Calculations on As on Si's site in 4H-SiC [P63mc] (in its lowest form at each charge) with HSE06 (remark: not checked against measurements) yield a trace of the relaxation volume tensor for q = +1, E_F at the VBM of 1.9 Å^3, a relaxation volume in charge state +1 with the Fermi level at the conduction band minimum of 2.2 Å^3, a ∂E^f/∂ε_biax, (001) plane, tensile ε > 0, q = +1, E_F = VBM of -81 meV/% and a ∂E_form/∂ε for [100] uniaxial loading with free lateral relaxation, tensile strain positive, charge +1, Fermi energy at the VBM of -32 meV/%.